Computed values

crystal, symmetry, system, functional, remark, result
BaMgAgGa, R3m, "+3.6% uniaxial strain along [0001], other dimensions held", r2SCAN, doubtful, energy relative to the unstrained cell 6.236 meV/atom
Mg2Ti4CN, P-3m1, -3% uniaxial strain along [0001], PET-OMAD-S (machine-learned potential), -, "energy relative to the unstrained cell 6.415 meV/atom; uniaxial stress, positive in tension -4.915 GPa"
Si2GeSn, Pmm2, +3% biaxial strain in the (001) plane, PET-OMAD-S (machine-learned potential), -, "energy relative to the unstrained cell 12.74 meV/atom; mean in-plane stress, positive in tension 2.756 GPa"
Ga3In3P2Sb4, Cm, +3% biaxial strain in the (001) plane, PBEsol, -, "energy relative to the unstrained cell 15.82 meV/atom; mean in-plane stress, positive in tension 2.871 GPa"
Au1 Sb2 Si4, "C2/m, monoclinic", +2% biaxial strain in the (001) plane, PET-OMAD-S (machine-learned potential), -, "energy relative to the unstrained cell 6.809 meV/atom; mean in-plane stress, positive in tension 2.464 GPa"
Ag2 Bi2 O4 Se2 Zr1, "I4/mmm, tetragonal", +0.75% biaxial strain in the (001) plane, PET-OMAD-S (machine-learned potential), -, "energy relative to the unstrained cell 1.414 meV/atom; mean in-plane stress, positive in tension 1.856 GPa"
In2 O4 Sr1, "Ama2, orthorhombic", "+1.5% biaxial strain in the (001) plane, other dimensions held", PET-OMAD-S+D3(BJ) (machine-learned potential), -, "energy relative to the unstrained cell 3.128 meV/atom; mean in-plane stress, positive in tension 1.905 GPa"
Cs1 Sb1 Te2, "R3m, rhombohedral", +3.6% shear strain between [0001] and [11-20], LDA, -, energy relative to the unstrained cell 3.183 meV/atom; shear stress 0.744 GPa
Ca2GeS4, P21/m, -2.4% uniaxial strain along [001], r2SCAN, -, "energy relative to the unstrained cell 3.296 meV/atom; uniaxial stress, positive in tension -1.863 GPa"
CrRh4, I4/m, -3% biaxial strain in the (001) plane, MACE-MPA-0 (machine-learned potential), -, "energy relative to the unstrained cell 34.50 meV/atom; mean in-plane stress, positive in tension -14.12 GPa"
Be1 Se2 Zn1, "Cm, monoclinic", +1.6% uniaxial strain along [010], PET-OMat-S (machine-learned potential), -, "energy relative to the unstrained cell 1.449 meV/atom; uniaxial stress, positive in tension 1.438 GPa"
Ag6 Au2 Bi1, "Immm, orthorhombic", +1.5% shear strain between [100] and [001], HSE06, -, energy relative to the unstrained cell 0.531 meV/atom; shear stress 0.585 GPa
Al3 Au1 Ge2 In3, "P6̄2m, hexagonal", +2.4% biaxial strain in the (10-10) plane, PBEsol, doubtful, energy relative to the unstrained cell 8.170 meV/atom
zircon-type HfSiO₄, -, -0.75% uniaxial strain along [110], PET-OMAD-S (machine-learned potential), -, "energy relative to the unstrained cell 0.293 meV/atom; uniaxial stress, positive in tension -1.183 GPa"
C₇H₉NO₂Se, "P1, triclinic", +2.4% uniaxial strain along [001], rVV10, -, "energy relative to the unstrained cell 0.537 meV/atom; uniaxial stress, positive in tension 0.682 GPa"
C2 Si3 Sn1, "P3m1, trigonal", +1.5% biaxial strain in the (0001) plane, MACE-MPA-0 (machine-learned potential), -, "energy relative to the unstrained cell 4.001 meV/atom; mean in-plane stress, positive in tension 2.763 GPa"